## copper (Cu) (Fm-3m, cubic), Si_Cu-H_i pair, 108-site cell, d_pair = 2.19 Å, 4 host neighbors in common, CN(H–Cu) = 5
DFT-r2SCAN results
relaxation volume difference ΔΩ_rel (pair minus sum of isolated defects): 0.5 Å3
greatest distance moved by a host atom: 0.11 Å
q_Bader(Si): 0.15 e
minimum Si-Cu distance: 2.45 Å
offset Δr(Si) from the lattice site: 0.15 Å
q_Bader(H): -0.28 e